Simulation summary

At the Stillinger-Weber (force field) level, CdS2Zn [P-4m2] (biaxially strained by -1.5% in the (001) plane) shows an average volume per atom of 21.8 Å³ per atom.